Simulation summary

- amorphous phase of InGaZnO₄ (270 K/ps quench), In atom (bonded to 5 O; to 6 O without the defect; 2.82 Å from the defect) at an O vacancy (charge +2; the missing O was bonded to 2 In and 1 Ga; nearest metals Ga at 2.1 Å, In at 2.4 Å, In at 2.8 Å, Ga at 3.5 Å and In at 3.8 Å): HSE06 on r²SCAN geometries (remark: such values missed their lab check, which had only other elements; a learned potential made the glass; includes a lasting rearrangement of the glass) ¹¹⁵In NQCC (C_Q) -190 MHz